β-phase Si₃N₄(0001) with surface densities of 6.0 nm⁻² for fluorine and 6.0 nm⁻² for NH, etch step (*N)2(*NH)SiF + Cl(g) → (*N)2SiClF + *NH• (Cl• breaking the Si-N back bond (to *NH), from the Si side), cell area 1.50 nm²
functional: r2SCAN+rVV10
remark: the saddle covers only a later part of the step; the saddle may be that of another motion
Si-Cl separation at the saddle point (bond formed in the reaction): 2.08 angstrom
r(Si-N) at the TS, bond broken: 3.26 angstrom
lower bound on the imaginary frequency of the first-order saddle point: 829 cm^-1

Si0.5Ge0.5(100)-(2×1), with one Cl on each dimer atom, etch step Cl(g) → Cl (on the site's own Si), with the surface's Ge-Si parted (the first reaction of Cl• near the Si-Si back bond of (*Ge)(*Si)SiCl2; once the site has reacted with 1 Cl2), 1.22 nm² cell
functional: r2SCAN+rVV10
remark: includes the strain of a crowded layer; one random arrangement of the alloy; the etchant has already bound at the start; the saddle may be that of another motion
Si-Cl separation at the saddle point (bond formed in the reaction): 2.67 angstrom
lower bound on the imaginary frequency of the first-order saddle point: 153 cm^-1